Within r2SCAN with half a core hole, a random O atom in non-crystalline In–Ga–Zn oxide with [In]:[Ga]:[Zn] = 2:1:2 (undefected) (remark: such values missed their lab check; a learned potential made the glass) is found to have an O K-edge centroid scatter (1σ, 32 sites) of 0.38 eV, a center of gravity of the O K-edge absorption between 528 and 548 eV, averaged over the 4 sites with 2 Ga and 1 Zn nearest neighbors (1 eV broadening, calibrated against the experimental ZnO peak) of 539.19 eV, a center of gravity of the O K-edge absorption between 528 and 548 eV, averaged over the 3 sites with 1 Ga and 3 Zn nearest neighbors (1 eV broadening, calibrated against the experimental ZnO peak) of 538.96 eV, a center of gravity of the O K-edge absorption between 528 and 548 eV, averaged over the 5 sites with 2 In and 2 Zn nearest neighbors (1 eV broadening, calibrated against the experimental ZnO peak) of 538.58 eV, a center of gravity of the O K-edge absorption between 528 and 548 eV, averaged over the 4 sites with 3 In and 1 Zn nearest neighbors (1 eV broadening, calibrated against the experimental ZnO peak) of 538.41 eV and an O K-edge XAS centroid (528–548 eV, 1 eV broadening, calibrated to the measured ZnO peak, averaged over the 4 O sites bonded to 1 In, 1 Ga and 1 Zn) of 538.81 eV.

Within DFT (r2SCAN), Sc(In) in cubic In₂O₃ (substitutional on Wyckoff letter d (multiplicity 24), surrounded by 6 oxygen atoms averaging 2.19 Å away) is found to have a shortest Sc–O separation, defect charge 0 of 2.09 Å and a Sc dopant offset from the lattice site at q = 0 of 0.00 Å.

Within HSE06 on r2SCAN geometries, a Ga atom (neighbours O at 1.82, 1.82, 1.85 and 1.90 Å; nearest metal Zn at 3.07 Å; 4.17 Å from the defect) at an O vacancy holding two H (charge +1; as H2; the missing O was bonded to 2 Ga and 2 Zn; nearest metals Ga at 1.9 Å, Zn at 2.4 Å, Zn at 3.0 Å, Zn at 3.0 Å and Ga at 3.1 Å) in amorphous Ga-Zn-O with Ga:Zn = 1:1 (remark: a learned potential made the glass; this form is never the stable one in HSE06) is found to have a local s spin magnetization inside the PAW sphere of 0.003 electrons, a p-projected spin density integrated over the atomic PAW sphere of 0.002 electrons and a nd↑ − nd↓ in the atom's PAW sphere of 0.001 electrons.

The reaction HCl(g) → Cl(surface) + 1/2 H2(g) on Si(111), with one Cl on each top Si atom, after adsorbing 3.5 Cl per nm² (1.15 nm² cell) was studied in HSE06//r2SCAN+rVV10 (remark: r2SCAN+rVV10 missed its lab check on metals; a rebuilt layer, which a real surface needn't reach), where its mean differential reaction energy over the range from zero to this coverage equals 0.41 eV.